First-principles data

Formula; Space group; System; Theory; Remark; Result
Mo adatom on free-standing O-doped 1H-MoTe2 monolayer (one upper-face Te replaced by O); -; -; RPBE on r²SCAN+rVV10 geometries; "not checked against measurements; a trap on the path costs more to leave; from below, a trap on the path costs more to leave"; "penetration barrier from above, relative to the landing site 1.21 eV; Eb(bottom→top) through the sheet, referenced to the landing site 0.77 eV"
As_Mo defect 4.4 Å below the Mo(110) surface; -; -; rev-vdW-DF2; this method missed its lab check on pure metals; substitutional impurity formation energy (μ_As set by gaseous AsH3 minus 3/2 H2, μ_Mo by bulk solid Mo) -0.45 eV
Cu2O(100) with 5.6 bridging OH per nm² (a model of copper's native oxide); -; H2 adsorbed, 1.43 nm² cell; transition-state theory on HSE06-D3(BJ)//r²SCAN+rVV10; not checked against measurements; "kB T² d ln k_des/dT for molecular desorption at 250 °C 0.01 eV; log10 of the molecular desorption rate constant in s⁻¹ at 150 °C 12.1; log10 of the molecular desorption rate constant in s⁻¹ at 250 °C 12.1; log10 of the molecular desorption rate constant in s⁻¹ at 350 °C 12.1; log10 of the molecular desorption rate constant in s⁻¹ at 450 °C 12.1"
N in place of one Si atom 0.3 Å below the Ni/Si-terminated NiSi(111) surface; -; axes b < a < c, N relaxes off the site; BEEF-vdW on rescaled rev-vdW-DF2 geometries; the same calculation in rev-vdW-DF2 missed its lab check on pure metals; "substitutional impurity formation energy (μ_N set by gaseous NH3 minus 3/2 H2, μ_Si by bulk solid Si) 1.60 eV; E_seg (vs. equivalent site 4.9 Å deep, negative when this site is preferred) -2.18 eV"
CH3NCH adsorbed on Si-terminated CoSi2(111); -; -; r²SCAN+rVV10//rev-vdW-DF2; the same calculation in rev-vdW-DF2 missed its lab check; reaction energy to form it from the gases CH4, NH3 and H2 2.04 eV
reaction Ru(PhEt)(chd)(g) + 11 O2(g) → Ru(s) + C6H6(g) + 8 CO2(g) + 6 H2O(g); -; PhEt: ethylbenzene, chd: 1,3-cyclohexadiene; ωB97M(2) with measured sublimation enthalpies; the same calculation in ωB97M-V missed its lab check; 298 K reaction enthalpy -47.47 eV
(43-71) twin boundary in WC-type TaN; -; -; RPBE; "not checked against measurements; a lower structure may exist"; work of separation of the interface 3.18 J m-2
Pt(111)/w-Al0.67Sc0.33N(0001)/Pt(111) capacitor in short circuit; -; 8 cation planes thick, ordered alloy with zigzag chains of the rarer cation, at +1% biaxial strain, fcc Pt strained to fit the film, abrupt single-domain model; RPBE on r²SCAN+rVV10 geometries; not checked against measurements; E⊥ in the film (normal to the film plane, negative if opposing P) 1.1 MV/cm
hydroxylated monoclinic ZrO2(-111), with 4.5 bridging OH per nm²; -; "reaction O-H* + O-Zr(NMe2)3* → (O)2Zr(NMe2)2* + HNMe2 (later ligand exchange; following O-H* + Zr(NMe2)4 → O-Zr(NMe2)3* + HNMe2; the grafted Zr is bonded to two O of the surface), 1.33 nm² cell"; HSE06-D3(BJ)//r²SCAN+rVV10; "r2SCAN+rVV10 missed its lab check on barriers; other bonds change too"; overall reaction barrier, maximum energy rise from any state to a subsequent state, including product desorption 1.54 eV
monolayer Ga2S3 in the α-In2Se3 structure; -; at -4% biaxial strain, relaxed from a polar start, fourfold metal below and sixfold above; PBEsol; not checked against measurements; "lattice constant 3.443 Å; thickness between the outermost atomic planes 6.06 Å; height of the middle anion above the metals' mean 0.318 Å; out-of-plane polarization P_2D (positive upward) -13.75 pC/m; electrostatic potential step ΔV (upper minus lower vacuum) -1.553 V; mean in-plane 2D stress (positive if tensile) -7.05 N/m"
wurtzite CdS; P63mc; interstitial Cl; r²SCAN+rVV10; -; "net atomic charge of Cl from Bader analysis, defect charge state +1 -0.31 e; net atomic charge of Cl from Bader analysis, defect charge state -1 -0.70 e"
the gas-phase dissociation CBr2I → CBr2 + I; -; -; CCSD(T)//ωB97X-D3(BJ); not checked against measurements; BDE(0 K) 1.64 eV
C2H4 adsorbed on dehydrated a-SiO2 with strained, exposed Si sites and a free OH density of 1.4 nm⁻²; -; coverage 0.69 per nm², reacted: 1 of its C on 1 Si, 1 of its C on 1 O, inserted into a surface bond, and in the surface 1 Si-O bond opened; ωB97M-V//r²SCAN+rVV10; "the same calculation in r2SCAN+rVV10 missed its lab check; one small patch, and a learned potential made the glass; the surface is metastable, as it has a lower form; other products may be lower"; E_ads for reactive adsorption from the gas phase (negative if exothermic) -1.64 eV
(110) slab in vacuum with 6 cation layers cleaved from bulk rock-salt AlN (space group Fm-3m); -; bare; r²SCAN+rVV10; not checked against measurements; "mean cation–anion bond length in cation layer 1 (numbered from the surface, average of the two faces) 1.955 Å; mean cation–anion bond length in cation layer 2 (numbered from the surface, average of the two faces) 1.993 Å; mean cation–anion bond length in cation layer 3 (numbered from the surface, average of the two faces) 2.012 Å"
the gas-phase dissociation Te2 → Te + Te; -; parent molecule: ditellurium; PBE0-D3(BJ)//ωB97X-D3(BJ); not checked against measurements; BDE(0 K) 2.57 eV
short-circuited capacitor of tetragonal P4mm PbTiO3(001) with Ir-terminated IrAl(001) electrodes; -; 17 cation planes thick, ending in TiO2, CsCl-type IrAl strained to fit the film, abrupt single-domain model; PBEsol on r²SCAN+rVV10 geometries; "the same calculation in HSE06 missed its lab check; the electrode is strained by up to 8.3%; carriers spilled into the film in r2SCAN+rVV10, so barriers and fields reflect a pinned band edge, not the interface"; "Schottky barrier for electrons ΦBn (P away from the contact) 0.53 eV; electron Schottky barrier height with polarization pointing toward the interface -0.26 eV; p-type SBH (polarization away from the interface) 1.13 eV; hole Schottky barrier height with polarization pointing toward the interface 1.92 eV"
PF3⁺ formation by elimination of neutral Mo(PF3)3 from gas-phase Mo(PF3)4⁺; -; -; ωB97M-V//ωB97X-D3(BJ); not checked against measurements; dissociation energy (T = 0 K) 4.78 eV
amorphous indium gallium zinc oxide with an atomic ratio of In:Ga:Zn = 5:1:6; -; "O atom (bonded to 3 In and 1 Zn; 3.64 Å from the defect) at interstitial H (charge +1; as a hydroxyl; nearest metals Zn at 2.4 Å, Zn at 2.6 Å, In at 2.7 Å, In at 2.9 Å and Zn at 3.0 Å)"; r2SCAN; "not checked against measurements; a learned potential made the glass; without the cell's charged background, about 0.2 eV higher per unit of positive charge; with the core hole its sign may differ"; "O 1s binding energy shift without final-state effects, relative to the O average in the defect-free film 0.44 eV; initial-state O 1s core-level binding energy shift relative to the same atom in the defect-free structure 0.07 eV"
bare TiN(100) versus amorphous SiO2 with 4.1 OH per nm²; -; "initial uptake of MoOF4 after the inhibitor (dimethylamino)trimethylsilane (100 Pa; a full layer wherever it stays), precursor at 10 Pa"; transition-state theory on optB88-vdW//r²SCAN+rVV10 (no better than guessing on published processes); "r2SCAN+rVV10 missed its lab check on sticking probabilities; first steps on ideal surfaces, not a film's selectivity; one patch of a glass that a learned potential made; the slab has a lower form; this approach missed its lab check on selectivity"; orders of magnitude in uptake-rate ratio, TiN(100) over SiO2, at 250 °C 11.5
an isolated pair of neutral He and Ga atoms; -; lowest electronic state found, spin-unrestricted; scalar-relativistic r²SCAN; -; "number of excess majority-spin electrons at a distance of 2.2 Å 1; number of excess majority-spin electrons at a distance of 2.4 Å 1; number of excess majority-spin electrons at a distance of 2.6 Å 1; number of excess majority-spin electrons at a distance of 2.8 Å 1"
isolated neutral H–Ar atom pair; -; lowest electronic state found, positive if the Ar end is positive; scalar-relativistic r²SCAN; -; "dipole moment at a separation of 2 Å 0.63 D; dipole moment at a separation of 2.2 Å 0.42 D; dipole moment at a separation of 2.4 Å 0.26 D; dipole moment at a separation of 2.6 Å 0.16 D"
gaseous RhMe(CO)2⁺; -; doublet, cation of: dicarbonyl(methyl)rhodium; ωB97X-D3(BJ); -; "shortest Rh–C bond length (central atom to ligand) 2.009 Å; longest Rh(center)–C(ligand) distance 2.036 Å; smallest ∠(C–Rh–C) 87 °; widest angle at rhodium between two Rh–C bonds 176 °"
gas-phase reaction GeH4 → GeH2 + H2; -; -; PBE0-D3(BJ); -; "absolute value of the TS imaginary frequency 1206 cm-1; shortest Ge-H distance in the transition state (breaking bond) 1.559 Å; longest Ge-H distance in the transition state (breaking bond) 1.703 Å; transition-state H-H bond length (bond being formed) 1.263 Å"
bare Pd(111) slab; -; "Cl atom (in ClMoO2; bonded to Mo, and to Pd of the surface) of the adsorbed product of the step MoO2Cl2 → MoO2Cl* + Cl*, coverage 0.95 per nm²"; r²SCAN ΔSCF on r²SCAN+rVV10 geometries; "not checked against measurements; the product may have lower forms"; "Cl 2p3/2 core-electron binding energy shift (ΔCEBE) relative to Cl bound to Mo in an isolated MoO2Cl2 molecule once the adsorbate-free substrate's work function is added -2.84 eV; initial-state term of ΔEB(Cl 2p3/2) relative to Cl attached to Mo in MoO2Cl2 gas, after adding the work function Φ of the adsorbate-free surface -0.12 eV; Cl 2p3/2 BE shift due to final-state effects, referenced to Cl bound to Mo in MoO2Cl2 vapor (WF of the adsorbate-free surface added to the BE) -2.72 eV"
amorphous indium gallium zinc oxide with an atomic ratio of In:Ga:Zn = 2:2:1; -; In atom (bonded to 5 O at 2.06 to 2.23 Å), defect-free, quenched sample 3; HSE06 on r²SCAN geometries; "such values missed their lab check, which had only other elements; a learned potential made the glass"; ¹¹⁵In quadrupolar coupling constant C_Q 172 MHz
thermal ALD of Ir on Ir(111) from Ir(acac)(CO)2, then SiH4; -; doses: 10 Pa for 2 s then 100 Pa for 10 s, with 5 s purges, acac: acetylacetonate; a mean-field microkinetic model on optB88-vdW//rev-vdW-DF2 (worse than guessing on published processes); "this model missed its lab check; the model has no sink for the precursor's carbon, so any that stays limits growth; unlimited, CVD-like growth from an endless supply of gas, with solid Si favoured"; "net Ir GPC at 300 °C 0.55 atoms/nm²; net Ir GPC at 400 °C 8.2 atoms/nm²"
OH⁻ attack on a Ga(OH)2(H2O)-PH2 cluster representing GaP with Ga–P bond rupture in aqueous medium; -; 3 further explicit waters, etchant at 1 mol/L, an alternative to the lowest path found, hydrolysis; r²SCAN-D4/SMD//B3LYP-D4; "this method missed its lab check; the metal has fewer neighbors than in many solids, so may react far more easily than its film; the metal may hold too few waters; ωB97M-V's barriers on metals are below measured ones"; effective activation Gibbs energy at 25 °C (maximum rise above the lowest preceding minimum, reactants included) 98.1 kJ mol⁻¹
freestanding HfO2 membrane with (001) faces and 6 cation layers, derived from the polar oIII polymorph (Pca2_1); -; polar axis c, with 1 HF taken up on each face per 26 Å² cell, faces named by its polarization as cut; r²SCAN+rVV10; "not checked against measurements; the film left that phase as it relaxed, and what it became depends on the search; sensitive to the arrangement of H"; vacuum level offset ΔE_vac (positive polar face minus negative polar face) 1.09 eV
H2PO4⁻-mediated hydrolysis of the Si–O linkage in the SiO2 model compound SiF3-OSiH3 under aqueous conditions; -; 3 further explicit waters, etchant at 1 mol/L, associative path; r²SCAN-D4/SMD//B3LYP-D4; this method missed its lab check; "overall free-energy barrier ΔG‡ (25 °C, largest climb from the reactants or any earlier minimum, even an off-pathway one) 48.1 kJ mol⁻¹; log10 k (Eyring, per bond, k in s⁻¹, 25 °C, 1 M etchant) 4.4"
La interstitial in a-InGaZnO4; -; charge +3, Fermi level at mid-gap, mean over cells' lowest sites; PBEsol on r²SCAN geometries; "not checked against measurements; a learned potential made the glass"; "solution energy relative to bulk La -7.98 eV; solution energy (atomic La reference) -12.72 eV"
8-formula-unit SrTiO3 perovskite supercell with 5 Ba substituted for Sr; -; one quasi-random cell, stress-free, space group Cm, pseudocubic axes a ≤ b ≤ c, single domain at 0 K and fixed strain; r²SCAN+rVV10 with PBEsol's Born charges and ε∞; "this method missed its lab check; seems to include a switch that may be irreversible; the cell is polar, so this may be a frozen ferroelectric's response; omits the quantum motion that keeps real SrTiO3 non-polar"; "differential permittivity along a averaged over fields from −1 to +1 MV/cm 270; induced polarization along the a axis at 1 MV/cm for the stiffer field polarity 5.53 μC/cm2; Wst (1 MV/cm, E ∥ a, stiffer sense) 2.53 J/cm³; ΔPa at E = 1 MV/cm (softer polarity) 42.19 μC/cm2; dielectric energy density under 1 MV/cm applied in the more polarizable sense along a 4.45 J/cm³"
the reaction Ti(N(CH3)2)4* → Ti(CH3NCH2)(N(CH3)2)3* + H* on Si-terminated C49-TiSi2(021) (axes a < c < b); -; -; harmonic transition-state theory on RPBE//rev-vdW-DF2; -; "log10 of the reverse reaction rate per site in s⁻¹ at unit coverages and 300 °C 0.1; log10 of the reactive sticking coefficient at 300 °C -26.7"